With PBEsol, we obtain for Fe2Sb3 [R-3c] (-0.75% biaxial strain in the (0001) plane) a lattice constant a of 6.313 Å, a lattice constant c of 16.18 Å, a density of 8.511 g/cm³, a mean distance to the nearest neighbour of 2.493 Å, a shortest distance from Fe to its first shell of neighbours of 2.493 Å and a longest distance from Fe to its first shell of neighbours of 2.589 Å. With r2SCAN, we obtain for Pt7In [Fm-3m] a lattice constant a of 7.961 Å, a density of 19.49 g/cm³ and a mean distance to the nearest neighbour of 2.815 Å.